Simulation summary

Calculations on the (100) face of orthorhombic RuMg3C4 (Immm) (5.1 Å film) with r2SCAN+D3(BJ) yield a density of states within about 0.2 eV of the Fermi level of 0.521 states/eV per atom.